Simulation summary

Within r2SCAN+rVV10, the ZrC(100)–1L MoS2 interface is found to have a work of separation without relaxation of 0.564 J m⁻², an interlayer distance of 3.02 Å, a contact work function of 3.98 eV and a change in vacuum level upon adsorption of the 2D material of 0.433 eV.
Within r2SCAN+rVV10, monolayer SnO on Sn(101) is found to have a work of separation without relaxation of 0.341 J m⁻², an interlayer distance of 3.16 Å, a contact work function of 4.19 eV and a change in vacuum level upon adsorption of the 2D material of -0.226 eV.